{"compound": "antipolar orthorhombic (Pbca) Hf0.25Zr0.75O2 with Ga on 6.25% of the cation sites and compensating vacancies on 1.56% of the O sites", "system": "stress-free, one quasi-random Zr23Hf7Ga2O63 cell", "method": "DFT-r2SCAN", "remark": "not checked against measurements", "energy relative to the polar Pca21 phase [meV per formula unit]": 5.4}
{"compound": "SiBr₃CH₃* → SiBr₂CH₃* + Br* elementary reaction on Si-terminated ZrSi₂ ((021) facet, axes c < a < b)", "method": "harmonic transition-state theory on RPBE//rev-vdW-DF2", "remark": "the saddle is mainly another motion than the bond's breaking", "log10 of the backward rate constant in s⁻¹ (300 °C, per site at unit coverages)": -3.2, "log10 of the reaction probability per collision from the gas (300 °C)": -12.6}
{"compound": "substitutional P on Ni sites at the (111) twin boundary of MnP-type NiSi", "system": "solute coverage of one atom per 1.14 nm²", "method": "DFT-PBEsol", "remark": "not checked against measurements", "segregation energy from a substitutional site in bulk NiSi (negative if bound) (most stable site) [eV]": -1.35}
{"compound": "protonolysis reaction SiH₃N(CH₃)₂(g) + CH₃C(O)OH(g) → SiH₃OC(CH₃)(O)(g) + HN(CH₃)₂(g)", "method": "ωB97X-D3(BJ)", "Si-O distance (new bond in the first product) [Å]": 1.70, "Si-O Mayer bond order (new bond in the first product)": 1.04, "Hirshfeld charge on the Si in the first product [e]": 0.39, "H-N distance (new bond in the second product) [Å]": 1.01, "H-N Mayer bond order (new bond in the second product)": 0.98}
{"compound": "gaseous CH2NH2", "system": "name: aminomethyl radical", "method": "binary-encounter-Bethe (BEB) theory on G0W0 levels//ωB97X-D3(BJ)", "remark": "this method missed its lab check", "peak total electron-impact ionization cross section [Å²]": 5.91}
{"compound": "layered hexagonal (held flat) AlN with Zn on 25% of the cation sites and Sn on 25% of the cation sites", "system": "stress-free, one quasi-random Al24Zn12Sn12N48 cell", "method": "DFT (LDA)", "remark": "not checked against measurements", "energy relative to the wurtzite phase [meV per formula unit]": 278.9}
{"compound": "rupture of the Si–N linkage of Si(NH₂)₂(OH)-N(SiH₃)₂, a molecular model of silicon nitride, by HF together with HCl in aqueous medium", "system": "explicit solvation by 3 extra waters, 1 molar etchant in preassociated form, associative channel", "method": "PBE0-D3(BJ)/SMD//B3LYP-D4", "remark": "this method missed its lab check", "Gibbs energy of the fourth intermediate relative to the separated reactants (adduct, 25 °C) [kJ/mol]": -64.8, "Gibbs energy of the fifth transition state relative to the separated reactants (H transfer, 25 °C) [kJ/mol]": -39.9, "Gibbs energy of the fifth intermediate relative to the separated reactants (adduct, 25 °C) [kJ/mol]": -91.5, "Gibbs energy of the sixth transition state relative to the separated reactants (Si-N breaks, 25 °C) [kJ/mol]": -73.7, "Gibbs energy of the product complex relative to the separated reactants (25 °C) [kJ/mol]": -132.2}
{"compound": "amorphous Ga-Zn mixed oxide with a molar Ga-to-Zn ratio of 1:1", "system": "Zn atom (bonded to 4 O; 3.20 Å from the defect) at interstitial H (charge +1; as a hydroxyl; nearest metals Ga at 2.4 Å, Zn at 2.6 Å, Zn at 2.6 Å, Ga at 2.6 Å and Zn at 2.7 Å)", "method": "LAK on r2SCAN geometries", "remark": "such values missed their lab check; a learned potential made the glass", "quadrupole coupling C_Q of ⁶⁷Zn [MHz]": 22.4}
{"compound": "interstitial O in a non-crystalline In-Ga-Zn mixed oxide (In:Ga:Zn = 5:1:6 by moles of metal)", "system": "averaged across sites", "method": "HSE06 + transition-state theory with r2SCAN prefactors", "remark": "a learned potential made the glass; not checked against measurements; it may sooner change its charge at most sites; a lower hop is often missed", "log10 of the lowest-barrier hop's rate per second (charge 0, the O-O bond passes to another pair of O, at 100 °C)": -6.4, "log10 of the lowest-barrier hop's rate per second (charge 0, the O-O bond passes to another pair of O, at 250 °C)": -0.8, "log10 of the lowest-barrier hop's rate per second (charge 0, the O-O bond passes to another pair of O, at 400 °C)": 2.3}
{"compound": "Pt at one N site 2.4 Å deep in the N-terminated ε-TaN(10-11) slab", "method": "rev-vdW-DF2", "remark": "this method missed its lab check on pure metals; metastable, as a structure with a displaced host atom lies over 1 eV lower", "substitution energy (Pt taken from solid Pt, N returned to gaseous NH3 minus 3/2 H2) [eV]": 6.52, "segregation energy (from the like site 4.8 Å deep, negative if this site is favored) [eV]": -0.38}
{"compound": "beta-Ga₂O₃", "space_group": "C2/m", "system": "nearest-neighbor Li_Ga–Sn_Ga pair, ground-state structure at each charge state q", "method": "HSEsol", "remark": "not checked against measurements", "relaxation volume (charge 0) [Å³]": 8.1}
{"compound": "a rearranged form of bare β-Si3N4(0001), after adsorbing 6.0 HF per nm²", "system": "1.50 nm² cell", "method": "r2SCAN+rVV10", "remark": "a rebuilt layer, which a real surface needn't reach", "mean Bader charge before the modification (surface Si bonded to 1 F of the added atoms) [e]": 3.09, "mean Bader charge after the modification (surface Si bonded to 1 F of the added atoms) [e]": 3.27, "mean length of the intact back bonds to N before the modification (surface Si bonded to 1 F of the added atoms) [Å]": 1.726, "mean length of the intact back bonds to N after the modification (surface Si bonded to 1 F of the added atoms) [Å]": 1.709}
{"compound": "monoclinic HfO2", "space_group": "P21/c", "system": "Te on O's site, charge -1, spin 1/2, on the O site with 3 Hf at a mean 2.08 Å, about C1 symmetry, nucleus: Te with 4 Hf at 2.58 to 2.91 Å and 4 O at 2.68 to 2.95 Å, part of the defect, 2.58 Å from the atom with the most spin", "method": "DD-PBE0 on HSE06 geometries", "remark": "the isotropic part lacks core polarization", "isotropic ¹²⁵Te hyperfine coupling a [MHz]": 82.3, "axial ¹²⁵Te hyperfine coupling b (A∥ = a + 2b) [MHz]": 4.73}
{"compound": "monoclinic ZrO₂ (P21/c) with uncompensated O vacancies on 3.12% of O sites", "system": "Zr₃₂O₆₂ supercell in its lowest-energy orientation, clamped to the -2% biaxially strained (001) plane of the polar phase", "method": "HSE06 on r2SCAN+rVV10 geometries", "remark": "not checked against measurements", "energy relative to the polar Pca21 film [meV per formula unit]": -43.4}
{"compound": "cubic RhAl intermetallic", "space_group": "Pm-3m", "system": "point defect Co_Al, chemical potentials bounded by the elemental phases or spontaneous vacancy formation, competing compounds not considered", "method": "DFT-r2SCAN", "remark": "not checked against measurements", "solution energy (Rh-rich, Co from bulk Co) [eV]": -0.15, "solution energy (Al-rich, Co from bulk Co) [eV]": 1.63}
{"compound": "amorphous Ga-Zn mixed oxide with a molar Ga-to-Zn ratio of 1:2", "system": "H atom (neighbours Ga at 1.62 Å (which has 3 O), Zn at 1.84 Å (3 O); nearest O at 2.77 and 2.85 Å) at an O vacancy holding one H (charge +1; as H on metal; the missing O was bonded to 1 Ga and 3 Zn; nearest metals Ga at 1.8 Å, Zn at 2.3 Å, Zn at 2.4 Å, Zn at 2.5 Å and Zn at 3.6 Å)", "method": "DFT-r2SCAN", "remark": "such values missed their lab check, which had only other elements; a learned potential made the glass", "quadrupole coupling C_Q of ²H [MHz]": 0.089, "field-gradient asymmetry η": 0.03}
{"compound": "near-interface In_Hf in an a-HfO₂/a-In₃GaZn₂O₈ stack", "system": "d = 5.7 Å from interface 1 into a-HfO₂, local coordination 6 × O", "method": "DFT-HSE06", "remark": "one site in one model; this method missed its lab check", "isotropic O-17 hyperfine coupling of the atom with the most spin (charge state 0) [MHz]": -41.5}
{"compound": "gaseous IrFCl3", "system": "name: trichlorofluoroiridium", "method": "binary-encounter-Bethe (BEB) theory on G0W0 levels//ωB97X-D3(BJ)", "remark": "not checked against measurements", "peak total electron-impact ionization cross section [Å²]": 16.3, "electron energy at the peak of the ionization cross section [eV]": 78}
{"compound": "4H-SiC", "system": "point defect Pt_Si, 4H, q = -2, S = 1, Si(h) site, approx. C_3v", "method": "DD-PBE0 on HSE06 geometries", "remark": "the ground state is unsure", "net spin on all the C atoms [electrons]": 0.97, "net spin on all the Pt atoms [electrons]": 0.73, "net spin on all the Si atoms [electrons]": 0.31}
{"compound": "hydroxylated α-Al2O3(1-102), with 4.1 terminal OH and 4.1 bridging OH per nm²", "system": "band of the bend of OH bonded to Al and Hf (the lower in wavenumber of 2 such; one mode per cell) at the reacting site after the step O-H* + HfCl4 → O-HfCl3* + HCl, 1.2 nm² cell", "method": "r2SCAN+rVV10", "remark": "such values missed their lab check in r2SCAN+rVV10; the product may have lower forms", "harmonic wavenumber [cm-1]": 853}
{"compound": "cubic OsAl intermetallic", "space_group": "Pm-3m", "system": "vacancy-mediated Li diffusion, substituting for Os, as a complex with a vacant Os site", "method": "RPBE on r2SCAN geometries", "remark": "not checked against measurements", "solute-vacancy binding energy (positive if they attract) [eV]": 0.26}
{"compound": "Mg_2 supported on bare W₂N(001) with the tetragonal β-Mo₂N structure", "system": "most stable flat-lying geometry", "method": "DFT-PBEsol", "remark": "the surface is metastable, as it has a lower form", "shortest Mg-Mg distance within the cluster [Å]": 3.10, "shortest distance to a surface N atom [Å]": 2.12, "net Bader charge on the cluster [e]": 2.11, "net Hirshfeld spin moment on the cluster [μB]": 0.0, "adhesion energy against the free cluster frozen in this shape (positive if bound) [eV]": 4.24}
{"compound": "the reaction MoCl5* → MoCl4* + Cl* on Si-terminated Mo3Si(110) precovered with 7.4 Cl per nm²", "system": "1.35 nm² cell", "method": "r2SCAN+rVV10//rev-vdW-DF2", "remark": "the same calculation in rev-vdW-DF2 missed its lab check on clean surfaces' barriers; the layer rearranges into a higher form than its reference, and a lower one may exist", "activation barrier from the adsorbed reactant [eV]": 1.17, "energy of the transition state relative to the gas-phase reactant [eV]": -0.06}
{"compound": "amorphous InGaZnO4 of low density (5.24 g/cm³)", "system": "Zn atom (neighbours O at 1.92, 1.92 and 1.96 Å; nearest metal Ga at 2.66 Å; 2.22 Å from the defect) at an O vacancy holding one H (charge 0; as H on metal; the missing O was bonded to 2 In and 2 Zn; nearest metals In at 2.0 Å, Zn at 2.2 Å, Zn at 2.2 Å, In at 2.2 Å and Ga at 2.7 Å)", "method": "DFT-r2SCAN", "remark": "not checked against measurements; a learned potential made the glass; it may ionize in a larger cell; the isotropic part lacks core polarization; this form is never the stable one in HSE06", "isotropic ⁶⁷Zn hyperfine coupling [MHz]": 157, "principal ⁶⁷Zn hyperfine value (smallest in size) [MHz]": 143, "principal ⁶⁷Zn hyperfine value (middle in size) [MHz]": 155, "principal ⁶⁷Zn hyperfine value (largest in size) [MHz]": 174}
{"compound": "cubic nickel silicide (Ni₃Si)", "space_group": "Pm-3m", "system": "vacancy-mediated Ga diffusion, substituting for Ni, as a complex with a vacant Ni site", "method": "DFT-r2SCAN", "Bader charge of Ga (in the lowest state) [e]": 0.39, "magnetic moment of Ga (in the lowest state) [μB]": 0, "relaxation volume (in the lowest state) [Å³]": 0.7, "shortest Ga-Ni distance (in the lowest state) [Å]": 2.37, "shortest Ga-Si distance (in the lowest state) [Å]": 2.57}
{"compound": "rutile TiO₂", "system": "point defect Ir_Ti, charge +3, spin 1, about D2h symmetry, nucleus: Ti with 6 O at 1.91 to 2.09 Å, 3.65 Å from the atom with the most spin, mean of 4 alike", "method": "DFT-HSE06", "remark": "hardly checked against measurements for such a metal; the ground state is unsure", "principal ⁴⁷Ti hyperfine value (smallest in size) [MHz]": -0.49, "principal ⁴⁷Ti hyperfine value (middle in size) [MHz]": -0.56, "principal ⁴⁷Ti hyperfine value (largest in size) [MHz]": -1.02, "core-polarization part of the isotropic ⁴⁷Ti hyperfine coupling [MHz]": -0.10}
{"compound": "gaseous SOBr", "system": "name: bromooxosulfur", "method": "G0W0@ωB97X-D3(BJ)//ωB97X-D3(BJ)", "remark": "not checked against measurements", "binding energy of occupied level 7 (counted from the highest, with levels of like energy grouped) [eV]": 12.1, "binding energy of occupied level 8 (counted from the highest, with levels of like energy grouped) [eV]": 14.3, "binding energy of occupied level 9 (counted from the highest, with levels of like energy grouped) [eV]": 15.2, "binding energy of occupied level 10 (counted from the highest, with levels of like energy grouped) [eV]": 15.7, "binding energy of occupied level 11 (counted from the highest, with levels of like energy grouped) [eV]": 15.8, "binding energy of occupied level 12 (counted from the highest, with levels of like energy grouped) [eV]": 16.1}
{"compound": "the reaction Ru(C2H5)Cp(CO)2* → Ru(CH3CH)Cp(CO)2* + H* on Ru(0001) precovered with 5.0 C2H5 per nm²", "system": "1.59 nm² cell", "method": "r2SCAN+rVV10//rev-vdW-DF2", "remark": "the same calculation in rev-vdW-DF2 missed its lab check on clean surfaces' barriers; the layer rearranges into a higher form than its reference, and a lower one may exist; the search may have missed a lower arrangement of the layer", "activation barrier from the adsorbed reactant [eV]": 0.56}
{"compound": "SrTiO₃ glass", "system": "reaction Sr-O + H2 → Sr-H + H-O of one molecule with one Sr-O bond, one reaction site selected for a low transition state, bond length 2.54 Å, 7 O on the attacked Sr, 1 Ti and 3 Sr on the leaving O, angles to that bond at O of 100°, 104° and 146°", "method": "r2SCAN+rVV10", "remark": "barely checked against measurements; a learned potential made the glass; other bonds change too; probably about 0.2 eV too low, to judge by coupled cluster on molecules; the search is unsure in glasses with a metal; reducing the cations instead may be far more favourable; includes the molecule's move from another atom, where it may react more easily; the attacked bond doesn't fully break", "activation barrier (from the molecule's lowest state beside the bond) [eV]": 0.24}
{"compound": "BP (F-43m) with Cd on 1.56% of the B sites (6.7×10²⁰ cm⁻³)", "system": "periodic array of neutral dopants, at the undoped r2SCAN lattice, no spin-orbit coupling", "method": "HSE06 on r2SCAN geometries", "remark": "not checked against measurements", "computed band gap of the undoped host [eV]": 1.963}
{"compound": "amorphous InGa₃Zn₂O₈ with an amorphous Al₂O₃ overlayer", "system": "O atom (bonded to 3 Ga at 1.96 to 2.02 Å and 1 In at 2.24 Å; 3.0 Å from the defect's centre; 6.3 Å into the amorphous InGa3Zn2O8 from the other interface) at interstitial O (charge -2; 6.5 Å into the amorphous InGa3Zn2O8 from the interface) in a stack", "method": "PBEsol ΔSCF on HSE06 geometries", "remark": "atoms' shifts narrowly missed their lab check; one small model of the interface; includes a wider rearrangement of the stack; atoms move off their sites", "core-level O 1s binding-energy shift (relative to the mean line inside the amorphous InGa3Zn2O8 without the defect) [eV]": -0.99, "initial-state part of the O 1s shift (relative to the mean line inside the amorphous InGa3Zn2O8 without the defect) [eV]": -0.98, "final-state (screening) part of the O 1s shift (relative to the mean line inside the amorphous InGa3Zn2O8 without the defect) [eV]": -0.01}
{"compound": "isolated Al adatom at the A-type step (square microfacet) of Os(0001)", "method": "transition-state theory on RPBE with r2SCAN+rVV10's prefactor", "remark": "the same calculation in r2SCAN+rVV10 missed its lab check on barriers", "rate per path of hopping along the step's foot (25 °C) [s⁻¹]": 0.53, "rate per path of hopping along the step's foot (100 °C) [s⁻¹]": 230, "rate per path of hopping along the step's foot (250 °C) [s⁻¹]": 230000, "rate per path of hopping along the step's foot (400 °C) [s⁻¹]": 1.1e+07}